Computed values

Task: estimate the spin-polarised G₀W₀@r2SCAN (with r2SCAN+U's spin-orbit coupling added) result for NiMnF6 (R-3) (start: r²SCAN).
Answer: r2SCAN+G0W0 band gap with SOC 3.82 eV, exchange splitting of the conduction band edge from G0W0 on top of r2SCAN including spin-orbit coupling 0.38 eV and r2SCAN+G0W0+SOC separation between the conduction band edge and the lowest unoccupied d state 0.00 eV

Q: What does spin-polarised G₀W₀@r2SCAN (with PBEsol+U's spin-orbit coupling added) give for calcite-type FeBO₃ (R3̄c, no. 167) (start: r²SCAN)?
A: The r2SCAN+G0W0 band gap with SOC is 3.26 eV, the exchange splitting of the conduction band edge from G0W0 on top of r2SCAN including spin-orbit coupling is 0.00 eV and the r2SCAN+G0W0+SOC separation between the conduction band edge and the lowest unoccupied d state is 0.00 eV.

Q: What does spin-polarised G₀W₀@r2SCAN (with r2SCAN+U's spin-orbit coupling added) give for the magnesium iron gallium oxide MgFeGaO₄ (Imma, no. 74) (start: r²SCAN)?
A: The r2SCAN+G0W0 band gap with SOC is 3.34 eV, the exchange splitting of the conduction band edge from G0W0 on top of r2SCAN including spin-orbit coupling is 0.00 eV and the r2SCAN+G0W0+SOC separation between the conduction band edge and the lowest unoccupied d state is 0.00 eV.

Task: estimate the spin-polarised G₀W₀@r2SCAN (with r2SCAN+U's spin-orbit coupling added) result for the magnesium vanadium oxide Mg₄VO₅ (I4/m, no. 87) (start: r²SCAN).
Answer: r2SCAN+G0W0 band gap with SOC 3.56 eV, exchange splitting of the conduction band edge from G0W0 on top of r2SCAN including spin-orbit coupling 0.00 eV and r2SCAN+G0W0+SOC separation between the conduction band edge and the lowest unoccupied d state 1.60 eV